Simulation summary

Formula & Space group & System & Theory & Remark & Result \\
\hline
strontium ruthenium rhodium phosphide (SrRuRhP2) & I-4m2 & (100) slab, 7.9 Å thick layer & vdW-DF3-opt2 & doubtful: it includes the strain energy of another functional's geometry & specific surface energy 1.58 J/m² \\
barium titanium selenide (Ba2Ti3Se8) & C2/m & (110) slab, 6.6 Å thick layer & PBEsol & - & specific surface energy 0.30 J/m² \\
intermetallic AuCu4 & C2/m & neutral point defect v_Au, 30-atom cell, Au-rich growth conditions & vdW-DF-cx & doubtful: it includes the strain energy of another functional's geometry & defect formation enthalpy ΔH_f 1.87 eV \\
WIr3 & Pm-3m & neutral Ir vacancy, 32-atom cell & r²SCAN & - & average DOS within approximately ±0.4 eV of the Fermi level 0.642 states/eV per atom \\
Ba4Mg4Ag4Al3Ga & R3m & - & PET-OMAD-S (machine-learned potential) & - & formation energy per atom -0.17 eV atom⁻¹ \\
(110) intermetallic ZrCd surface & P4/nmm & 8.7 Å thick layer & v2-sregTM & - & WF 3.77 eV \\
(110) intermetallic MgY2Au surface & P4/mmm & 12.9 Å thick layer & AM05 & doubtful: it includes the strain energy of another functional's geometry & specific surface energy 1.20 J/m² \\
hafnium niobium chromium nitride (Hf2NbCr2N5) & R3m & point defect C_N (next to 3 Hf and 3 Nb), 1 out of 20 & PBEsol+DMFT & - & maximum dynamically screened moment of a d shell in the paramagnetic state 2.736 Bohr magnetons; maximum short-time (τ = 0) d-shell moment 2.991 Bohr magnetons \\
intermetallic Ba3Sr & - & (001)-oriented film, thickness ≈ 14 Å, indexed as {110} in the underlying cubic cell & PBEsol+D3 & - & average DOS within approximately ±0.2 eV of the Fermi level 1.319 states/eV per atom \\
(010) intermetallic Sr2CaIr surface & Pnma & 9.7 Å thick layer & PBEsol & - & specific surface energy 0.45 J/m² \\
NbTeBr3 & P2/c & neutral Cu interstitial, 40-atom cell & r²SCAN+D3(BJ) & - & computed largest energy gap near the Fermi level 0.542 eV; computed energy separation between the highest filled and lowest empty states 0.113 eV \\
intermetallic Ti3In & Pm-3m & neutral point defect Ti_In, calculated in a cell of 32 atoms & LDA & - & average DOS within approximately ±0.4 eV of the Fermi level 1.381 states/eV per atom \\
barium calcium tantalum oxide (BaCaTa2O6) & P4/mmm & neutral point defect v_O (2-fold site), pure-element reservoirs, 30-atom supercell & HSE06 & doubtful: it includes the strain energy of another functional's geometry & defect formation enthalpy ΔH_f 4.92 eV \\
intermetallic Nb3Ru & Immm & - & HSE06 & - & computed E_g 0.00 eV \\
intermetallic Y4Ni3Bi8 & P-4m2 & neutral point defect Bi_Ni (site 3 of 3), pure-element reservoirs, 30-atom supercell & r²SCAN & doubtful & defect formation enthalpy ΔH_f 2.25 eV \\
Fe2Ir & C2/m & (110) surface, 10.5 Å film & r²SCAN & - & computed E_g 0.00 eV \\
intermetallic Cu3Ru3NbIr & P3m1 & - & r²SCAN & - & V/N 13.6 Å³ per atom \\
cesium rubidium telluride (CsRbTe) & P4/nmm & point defect Se_Te, 1 out of 8 & PBEsol & - & ΔE_sub -0.13 eV \\
(110) BC8 Si surface & - & 9.3 Å thick hydrogen-passivated film & LDA & - & electron affinity (EA) 4.21 eV \\
silver palladium zinc silicide (AgPd3Zn2Si4) & C2 & - & PET-OMAD-S (machine-learned potential) & - & VRH shear modulus G 41.40 GPa; Young's modulus (Voigt–Reuss–Hill average) 111.5 GPa; maximum zone-centre phonon frequency ω_max of the modelled cell 428.3 1/cm; E_mix (ref. Pd2ZnSi2 and Ag2ZnSi2, both C2/m) 0.914 meV atom⁻¹; isotropic Poisson ratio (VRH) 0.347; longitudinal sound speed in the polycrystalline material 5.059 km s⁻¹ \\
Sr4SbP2 & I-42d & - & LDA & - & average DOS within approximately ±0.4 eV of the Fermi level 0.793 states/eV per atom \\
intermetallic Hf6CoZn2 & P-62m & - & MACE-MPA-0 (machine-learned potential) & - & elastic modulus C44 53.98 GPa; isotropic Poisson ratio (VRH) 0.329 \\
Sr2O5I & C2 & - & vdW-DF2 & - & computed E_g 0.00 eV \\
h-TiAl2 & - & - & HSE12s & - & average DOS within approximately ±0.4 eV of the Fermi level 0.349 states/eV per atom \\
intermetallic Hf2Pd9Sn & P4/mmm & point defect Ta_Hf, 1 out of 4 & TASK & - & average DOS within approximately ±0.4 eV of the Fermi level 0.274 states/eV per atom \\
barium niobium oxide (Ba2Nb5O9) & P4/mmm & point defect Cs_Ba, 1 out of 4 & HSE06 & - & ΔE_sub 2.54 eV \\
hafnium tin selenide (Hf2SnSe6) & - & 2D slab & sX-LDA & - & computed energy separation between the highest filled and lowest empty states 0.584 eV \\
aluminum hafnium niobium oxide (AlHfNbO6) & P42nm & (100) slab, 4.7 Å thick layer & HSE06 & - & electron affinity (EA) 3.75 eV \\
BiSbTe2O7 & C2 & - & PBEsol & - & average ε_∞ 5.574; static refractive index n(0) averaged over directions 2.361 \\
(001) intermetallic CrAl12 surface & Im-3 & 7.5 Å thick layer & rVV10 & doubtful: it includes the strain energy of another functional's geometry & specific surface energy 1.21 J/m² \\
(101) intermetallic Sr4IrAu surface & P4/mmm & 4.2 Å thick layer & r²SCAN & - & specific surface energy 0.46 J/m² \\
MnCrF5 & C2/c & - & HSE06 & - & computed largest energy gap near the Fermi level 3.852 eV; computed energy separation between the highest filled and lowest empty states 3.852 eV; largest on-site spin moment 4.399 Bohr magnetons \\